Calculated properties

crystal  symmetry  functional  result
ordered Mg0.75Zn0.25O  Pm-3m  DD-r2SCANH with spin-orbit coupling  theoretical band gap 5.86 eV
Gd3BiO3  C2/m  r2SCAN meta-GGA  bulk modulus 98 GPa
Y3SbO7  Cmcm  HSE06 hybrid DFT  volume 13.1 Å³ per atom
Lu3CuO6  P-1  r2SCAN+U  static dielectric constant 16.5